Simulation summary

PdHf2H2 (I4/mmm, no. 139) (after r2SCAN structural relaxation) was studied in r2SCAN + Boltzmann transport with a constant relaxation time (remark: this method missed its lab check on Hall coefficients for a constant mean free path; a component's sign depends on the scattering that is assumed), where its 295 K ordinary Hall coeff. (low field, B along a, − for electrons, + for holes) equals -1.01 ×10⁻¹⁰ m³/C, its low-field ordinary Hall coefficient RH at 295 K for B ∥ c equals 0.554 ×10⁻¹⁰ m³/C and its orientationally averaged weak-field ordinary Hall coefficient at 295 K equals -0.491 ×10⁻¹⁰ m³/C.

OsSc3C4 (C2/m, no. 12) (relaxed using the r2SCAN functional, b the shortest axis and a the longest) was studied in PBEsol + Boltzmann transport with a constant mean free path (remark: the same calculation in r2SCAN missed its lab check; may not be converged; so anisotropic that a polycrystal's value can lie far from the mean), where its orientationally averaged weak-field ordinary Hall coefficient at 295 K equals -1.28 ×10⁻¹⁰ m³/C.

Within LAK + Boltzmann transport with a constant relaxation time, Al3Zr5C (P63/mcm, no. 193) (after r2SCAN structural relaxation) (remark: the same calculation in r2SCAN missed its lab check on Hall coefficients for a constant mean free path; so anisotropic that a polycrystal's value can lie far from the mean) is found to have a 295 K ordinary Hall coeff. (low field, B along a, − for electrons, + for holes) of -4.67 ×10⁻¹⁰ m³/C, a low-field ordinary Hall coefficient RH at 295 K for B ∥ c of 15.1 ×10⁻¹⁰ m³/C and an orientationally averaged weak-field ordinary Hall coefficient at 295 K of 1.93 ×10⁻¹⁰ m³/C.

Within LAK + Boltzmann transport with a constant mean free path, Li2BaMg2Ge2 (R-3m) (r2SCAN structure) (remark: the same calculation in r2SCAN missed its lab check; its Fermi surface is small, so slight doping could change this greatly) is found to have a 295 K ordinary Hall coeff. (low field, B along a, − for electrons, + for holes) of -322 ×10⁻¹⁰ m³/C, a low-field ordinary Hall coefficient RH at 295 K for B ∥ c of 291 ×10⁻¹⁰ m³/C and an orientationally averaged weak-field ordinary Hall coefficient at 295 K of -118 ×10⁻¹⁰ m³/C.

half-Heusler MgNiBi (F-43m) was studied in r2SCAN + Boltzmann transport with electron-phonon scattering (remark: this method missed its lab check on Hall coefficients for a constant mean free path), where its normal Hall coefficient at 295 K (low field, negative for n-type conduction) equals 1.87 ×10⁻¹⁰ m³/C and its phonon-limited Hall mobility μH at 295 K equals 19 cm2/V·s.

Within HSE06 + Boltzmann transport with a constant relaxation time, TlMg2Li (Fm-3m, no. 225) (after r2SCAN structural relaxation) (remark: the same calculation in r2SCAN missed its lab check on Hall coefficients for a constant mean free path; the lattice has imaginary phonons at 295 K in one or more functionals) is found to have a normal Hall coefficient at 295 K (low field, negative for n-type conduction) of 8.14 ×10⁻¹⁰ m³/C.

Within PBEsol + Boltzmann transport with a constant mean free path, SrAu5 (P6/mmm) (r2SCAN structure) (remark: the same calculation in r2SCAN missed its lab check) is found to have a 295 K ordinary Hall coeff. (low field, B along a, − for electrons, + for holes) of -2.56 ×10⁻¹⁰ m³/C, a low-field ordinary Hall coefficient RH at 295 K for B ∥ c of -4.98 ×10⁻¹⁰ m³/C and an orientationally averaged weak-field ordinary Hall coefficient at 295 K of -3.37 ×10⁻¹⁰ m³/C.

Sn4Rh (I41/acd, no. 142) (after r2SCAN structural relaxation) was studied in LAK + Boltzmann transport with a constant relaxation time (remark: the same calculation in r2SCAN missed its lab check on Hall coefficients for a constant mean free path; a component's sign depends on the scattering that is assumed), where its 295 K ordinary Hall coeff. (low field, B along a, − for electrons, + for holes) equals 6.25 ×10⁻¹⁰ m³/C, its low-field ordinary Hall coefficient RH at 295 K for B ∥ c equals 3.15 ×10⁻¹⁰ m³/C and its orientationally averaged weak-field ordinary Hall coefficient at 295 K equals 5.22 ×10⁻¹⁰ m³/C.

Within r2SCAN + SOC + Boltzmann transport with a constant mean free path, Pb3La5P (P63/mcm, no. 193) (after r2SCAN structural relaxation) (remark: the same calculation in r2SCAN missed its lab check; its Fermi surface is small, so slight doping could change this greatly; the mean Hall coefficient's sign depends on the scattering that is assumed) is found to have a 295 K ordinary Hall coeff. (low field, B along a, − for electrons, + for holes) of -58.5 ×10⁻¹⁰ m³/C, a low-field ordinary Hall coefficient RH at 295 K for B ∥ c of -479 ×10⁻¹⁰ m³/C and an orientationally averaged weak-field ordinary Hall coefficient at 295 K of -199 ×10⁻¹⁰ m³/C.

Within HSE06 + Boltzmann transport with a constant mean free path, ZnPtSc (Cmcm, no. 63) (geometry optimized at the r²SCAN level, axis convention a < c < b) (remark: the same calculation in r2SCAN missed its lab check; a component's sign depends on the scattering that is assumed) is found to have a 295 K ordinary Hall coeff. (low field, B along a, − for electrons, + for holes) of 0.616 ×10⁻¹⁰ m³/C, an ordinary Hall coefficient for B ∥ b and ωcτ ≪ 1 at 295 K (RH < 0 for electrons) of 0.793 ×10⁻¹⁰ m³/C, a low-field ordinary Hall coefficient RH at 295 K for B ∥ c of 0.510 ×10⁻¹⁰ m³/C and an orientationally averaged weak-field ordinary Hall coefficient at 295 K of 0.640 ×10⁻¹⁰ m³/C.

CuNiSb2 (P-3m1, no. 164) (after r2SCAN structural relaxation) was studied in r2SCAN + SOC + Boltzmann transport with a constant mean free path (remark: the same calculation in r2SCAN missed its lab check; the mean Hall coefficient's sign depends on the scattering that is assumed), where its 295 K ordinary Hall coeff. (low field, B along a, − for electrons, + for holes) equals 1.17 ×10⁻¹⁰ m³/C, its low-field ordinary Hall coefficient RH at 295 K for B ∥ c equals 1.06 ×10⁻¹⁰ m³/C and its orientationally averaged weak-field ordinary Hall coefficient at 295 K equals 1.13 ×10⁻¹⁰ m³/C.

Within HSE06 + Boltzmann transport with a constant mean free path, BaBi3 (Pm-3m) (r2SCAN structure) (remark: the same calculation in r2SCAN missed its lab check; without dispersion, so weakly bound layers or chains may lie too far apart; the lattice has imaginary phonons at 295 K in one or more functionals) is found to have a normal Hall coefficient at 295 K (low field, negative for n-type conduction) of 1.36 ×10⁻¹⁰ m³/C.